Calculated properties

Formula  Space group  Functional  Remark  Electron band mass [m_e]
Mg₂Sn₂GeO₈  C2  MS2  -  0.31
CoRhAs₂S₂  P2₁  revTPSS  doubtful  0.62
Pb₂SnSTe₂  P-3m1  r2SCAN  -  0.15
ordered Sr₀.₇₅Ca₀.₂₅O  Pm-3m  PBEsol  -  0.52